First-principles data

Be4TeSe3 (P-43m) was studied in r2SCAN+rVV10, where its magnetization M equals 0.00 Bohr magnetons per atom.
Within DFT-r2SCAN, orthorhombic Ac2 Cu1 Sb1 Te5 (Pnma, orthorhombic) is found to have a magnetization M of 0.00 Bohr magnetons per atom.
Within DFT-r2SCAN, AuTa3O8 (Ibam) is found to have a magnetization M of 0.00 Bohr magnetons per atom.
Within DFT-PBEsol, hexagonal Au2 In3 K1 (P6/mmm, hexagonal) is found to have a magnetization M of 0.00 Bohr magnetons per atom.
Within DFT-r2SCAN, rhombohedral Al7 Cu4 S16 Ti1 (R-3m, rhombohedral) is found to have a magnetization M of 0.00 Bohr magnetons per atom.
Within DFT-r2SCAN, rhombohedral Na1 Rh1 S2 (R-3m, rhombohedral) is found to have a magnetization M of 0.00 Bohr magnetons per atom.
Within HSEsol, Pb4Hf3TiO12 (Pm) is found to have a magnetization M of 0.00 Bohr magnetons per atom.
hexagonal Na1 Nb1 Te2 (P6_3/mmc, hexagonal) was studied in r2SCAN+rVV10, where its magnetization M equals 0.00 Bohr magnetons per atom.
monoclinic Be7 Si2 Ti3 (C2, monoclinic) was studied in DFT-r2SCAN, where its magnetization M equals 0.00 Bohr magnetons per atom.
Within r2SCAN+U, orthorhombic Mg1 Mo2 O5 (Cmcm, orthorhombic) is found to have a magnetization M of 0.00 Bohr magnetons per atom.
Mg4Zr3N7 (R3) was studied in DFT-r2SCAN, where its magnetization M equals 0.00 Bohr magnetons per atom.
Ba5Ni6O12 (P1) was studied in r2SCAN+U (remark: the magnetic order is undecided), where its magnetization M equals 0.00 Bohr magnetons per atom.
M'-YTaO4 (P2/c) was studied in r2SCANh, where its magnetization M equals 0.00 Bohr magnetons per atom.
Within DFT-r2SCAN, trigonal Al2 O13 Si2 Ti3 (P312, trigonal) is found to have a magnetization M of 0.00 Bohr magnetons per atom.
Gd5Sc3O12 (I212121) was studied in DFT-r2SCAN, where its magnetization M equals 0.35 Bohr magnetons per atom.
Within r2SCAN+rVV10, orthorhombic La1 O1 Te2 (Cmcm, orthorhombic) is found to have a magnetization M of 0.00 Bohr magnetons per atom.
tetragonal Ag2 Mg1 Sn1 Te4 (I-4, tetragonal) was studied in DFT-r2SCAN, where its magnetization M equals 0.00 Bohr magnetons per atom.
Within DFT-r2SCAN, braggite (PdPt3S4) is found to have a magnetization M of 0.00 Bohr magnetons per atom.
Within HSE06+D3, GePH (R3m) is found to have a magnetization M of 0.00 Bohr magnetons per atom.
hexagonal Mo5 P4 Si1 (P-6m2, hexagonal) was studied in DFT-r2SCAN, where its magnetization M equals 0.00 Bohr magnetons per atom.
Within r2SCAN+U, orthorhombic Lu1 Mo2 O6 (Pna2_1, orthorhombic) is found to have a magnetization M of 0.33 Bohr magnetons per atom.
cubic O6 Sr2 Ti1 W1 (Fm-3m, cubic) was studied in DFT-r2SCAN, where its magnetization M equals 0.00 Bohr magnetons per atom.
Within DFT-r2SCAN, orthorhombic As1 O4 Sc1 (Cmcm, orthorhombic) is found to have a magnetization M of 0.00 Bohr magnetons per atom.
rhombohedral Cr3 Mg16 S19 (R-3m, rhombohedral) was studied in DFT-r2SCAN (remark: the magnetic order is undecided), where its magnetization M equals 0.00 Bohr magnetons per atom.
Within r2SCAN+rVV10, Ag2CdGeTe3Se (Cm) is found to have a magnetization M of 0.00 Bohr magnetons per atom.
Ta3O5F4 (C2/m) was studied in DFT-r2SCAN, where its magnetization M equals 0.00 Bohr magnetons per atom.
Within DFT-r2SCAN, triclinic Mo1 O22 Sn2 Sr2 V4 W1 (P1, triclinic) is found to have a magnetization M of 0.00 Bohr magnetons per atom.
Within r2SCAN+rVV10, trigonal Bi6 La1 Se2 (P-3m1, trigonal) is found to have a magnetization M of 0.00 Bohr magnetons per atom.
VB2O5 (C2) was studied in r2SCAN+U, where its magnetization M equals 0.00 Bohr magnetons per atom.
TiTa2 (P-3m1) was studied in r2SCAN+D4, where its magnetization M equals 0.00 Bohr magnetons per atom.
Within DFT-r2SCAN, hexagonal Al4 Ga1 Mo1 (P6_322, hexagonal) is found to have a magnetization M of 0.00 Bohr magnetons per atom.
Within DFT-HSE06, tetragonal K2 O4 U1 (I4/mmm, tetragonal) is found to have a magnetization M of 0.00 Bohr magnetons per atom.